Crystal & Space group & Case & Method & Remark & Result \\
\hline
gaseous V(OiPr) & - & name: isopropoxovanadium & G0W0@ωB97X-D3(BJ)//ωB97X-D3(BJ) & not checked against measurements & binding energy of occupied level 7 (counted from the highest, with levels of like energy grouped) 13.3 eV; binding energy of occupied level 8 (counted from the highest, with levels of like energy grouped) 13.8 eV; binding energy of occupied level 9 (counted from the highest, with levels of like energy grouped) 14.6 eV; binding energy of occupied level 10 (counted from the highest, with levels of like energy grouped) 15.2 eV; binding energy of occupied level 11 (counted from the highest, with levels of like energy grouped) 15.9 eV; binding energy of occupied level 12 (counted from the highest, with levels of like energy grouped) 19.0 eV \\
clean Ir(111) surface & - & band of the symmetric C-H stretch of CH2 bonded to C and Ir (one mode per cell) at the reacting site after the step ZnEt* → Zn* + Et* (earlier: ZnEt2 dissociates at its bond to Et), 1.0 nm² cell & rev-vdW-DF2 & such values missed their lab check in r2SCAN+rVV10; the product may have lower forms & harmonic wavenumber 2917 cm-1 \\
cleavage of the Sc–O bond by H$_{3}$PO$_{4}$ in water for the ScF$_{2}$(H$_{2}$O)-OSc(OH)$_{2}$(H$_{2}$O) cluster model of Sc$_{2}$O$_{3}$ & - & 3 further explicit waters, etchant at 1 mol/L, a path on which the metal first binds the new group & PBE0-D3(BJ)/SMD//B3LYP-D4 & this method missed its lab check; the change with temperature is unreliable; the metal has fewer neighbors than in many solids, so may react far more easily than its film; the metal may hold too few waters; ωB97M-V's barriers on metals are below measured ones; forms with a further bridge, which can be much lower, were left out & log10 of the Eyring rate per bond in s⁻¹ (80 °C, 1 mol/L of etchant) 6.5; log10 of the Eyring rate per bond in s⁻¹ (160 °C, 1 mol/L of etchant) 7.5 \\
α-Al2O3 & R-3c & Ba on Al's site & DD-RSH-CAM & a charge may not be stable; a lower state may be missing; a further charge may be stable; this method missed its lab check & highest stable charge 2 e \\